Calculated properties

With r²SCAN, we obtain for Ca incorporated on the Ti sublattice (site 2 of 2) in γ-Ti3O5 (space group C2/c) (1 out of 12) a substitutional energy of -0.51 eV.

Calculations on Sb substituting for Bi in Pd9CuBi2 (space group P4/mmm) (1 in 4) with r²SCAN+SOC yield a substitutional energy of -0.79 eV.

Calculations on Sn substituting for Ga (12-fold site) in AgGa6 (space group P4/mmm) (1 in 24) with r²SCAN yield a substitutional energy of 0.41 eV.

With r²SCAN, we obtain for Ca substituting for Sr in SrIn2SnO6 (space group R3) (1 in 4) a substitutional energy of -0.33 eV.

With HSE06, we obtain for Co incorporated on the Ir sublattice in LaIrAl2 (space group R3m) (1 out of 16) a substitutional energy of 2.35 eV.

With HSE06, we obtain for S incorporated on the Te sublattice (site 2 of 3) in a sheet of Ta2Te3 (1 out of 18) a substitutional energy of -0.95 eV.

Calculations on Ta incorporated on the Nb sublattice in LiNbO2 (space group R3m) (1 out of 13) with LDA (remark: doubtful: it includes the strain energy of another functional's geometry) yield a substitutional energy of 0.13 eV.

With PBEsol, we obtain for Bi incorporated on the Se sublattice (site 1 of 9) in Hf3Zr2SSe9 (space group P3m1) (1 out of 36) (remark: doubtful: it includes the strain energy of another functional's geometry) a substitutional energy of 2.38 eV.